{"compound": "SiI adsorbed on silicon-terminated TaSi2(10-12) after deposition of 7.9 at./nm² of silicon", "system": "1.53 nm² surface supercell", "method": "rev-vdW-DF2", "remark": "the surface itself rearranges", "shortest bond from adsorbate Si to surface Si [Å]": 2.29, "silicon–iodine bond length in the adsorbate [Å]": 2.47}